| compound | space group | theory | remark | formation energy [eV atom⁻¹] | observed |
|---|---|---|---|---|---|
| Tl2GeS | I-42d, tetragonal | optB88-vdW | - | 0.02 | - |
| CuHg2GaTe4 | I-42m, tetragonal | optPBE-vdW | - | -0.16 | - |
| La2Ru3Pt | R-3m, rhombohedral | HSE | - | -0.48 | - |
| KH2N | P21/m | PET-OMAD-S (machine-learned potential) | - | -0.42 | formation enthalpy -128.9 kJ/mol (single crystal, 298 K) |
| ZrPd8 | I4/mmm | AM05 | doubtful: it includes the strain energy of another functional's geometry | -0.42 | - |
| MgAgO2 | Cmmm, orthorhombic | r²SCAN | - | -1.47 | - |
| Cr2Rh | Fd-3m | rev-vdW-DF2 | - | -0.04 | - |
| CdLa2 | Cmcm | HSE | - | -0.26 | - |
| Hf2Se3Te | P3m1 | r²SCAN | doubtful: it includes the strain energy of another functional's geometry | -1.41 | - |
| Hf2ZrZn3Al6 | C2/m, monoclinic | HSE | - | -0.46 | - |
| TaRh2Zn | P4/mmm, tetragonal | optB86b-vdW | - | -0.48 | - |
| TlGaF6 | R-3, rhombohedral | r2SCAN+D3(BJ)-ATM | doubtful: it includes the strain energy of another functional's geometry | -2.45 | - |
| Pt3CuAl2 | P3m1, trigonal | WC | doubtful: it includes the strain energy of another functional's geometry | -0.31 | - |
| Ga2S2Se | I41md, tetragonal | DFT-LDA | - | -0.67 | - |
| Hg2Mn3S2Te3 | R3m, rhombohedral | DFT-LDA | not the ground state; doubtful: it includes the strain energy of another functional's geometry | -0.06 | - |
| RbFeSe2 | C2/c, monoclinic | r²SCAN | - | -0.95 | - |